First-principles data

[HSE06 on r²SCAN geometries] amorphous multicomponent oxide with In, Ga and Zn cations in a mole ratio of 4:2:3, O atom (bonded to 1 In and 2 Ga; 3.16 Å from the defect) at an O vacancy holding two H (charge 0; as two H on metals; the missing O was bonded to 2 In and 2 Ga; nearest metals Ga at 1.7 Å, Ga at 2.2 Å, In at 2.4 Å, In at 2.4 Å and Zn at 3.6 Å) (remark: such values missed their lab check; a learned potential made the glass): C_Q (e²qQ/h) of ¹⁷O = 6.21 MHz
[HSE06 on r²SCAN geometries] amorphous In-Zn-O with In:Zn = 1:2, O atom (bonded to 1 In and 3 Zn; 2.77 Å from the defect) at an O vacancy holding two H (charge 0; as two H on metals; the missing O was bonded to 2 In and 2 Zn; nearest metals Zn at 1.9 Å, In at 2.1 Å, In at 2.2 Å, Zn at 3.0 Å and Zn at 3.3 Å) (remark: such values missed their lab check; a learned potential made the glass): C_Q (e²qQ/h) of ¹⁷O = 2.31 MHz
[DFT (r2SCAN)] amorphous In-Ga-Zn oxide (In:Ga:Zn = 1:3:2), O atom (bonded to 3 Ga at 1.83 to 1.96 Å), defect-free, quenched sample 1 (remark: such values missed their lab check; a learned potential made the glass): C_Q (e²qQ/h) of ¹⁷O = 4.40 MHz, asymmetry parameter of the nuclear quadrupole interaction = 0.51
[DFT (r2SCAN)] amorphous InGaZnO4 (cooled at 270 K/ps), O atom (bonded to 2 In and 1 Zn; 3.99 Å from the defect) at interstitial H (charge -1; as H on metal; nearest metals In at 1.9 Å, In at 1.9 Å, Zn at 2.9 Å, Ga at 3.1 Å and Zn at 3.7 Å) (remark: such values missed their lab check; a learned potential made the glass; usually not the lowest form at this charge): C_Q (e²qQ/h) of ¹⁷O = 5.30 MHz, asymmetry parameter of the nuclear quadrupole interaction = 0.58